Calculated properties

Task: estimate the r2SCAN result for Pd2SrGeSi (space group P4/nmm).
Answer: absorption cross section per unit volume of a small sphere in water from 400 to 700 nm 39 μm²/μm³ and absorption cross section per unit volume of a small sphere in water from 700 to 1350 nm 3.7 μm²/μm³

Q: What does r2SCAN give for Ca2ScPt7Ge3 (space group I-4m2)?
A: The absorption cross section per unit volume of a small sphere in water from 400 to 700 nm is 16 μm²/μm³ and the absorption cross section per unit volume of a small sphere in water from 700 to 1350 nm is 4.1 μm²/μm³.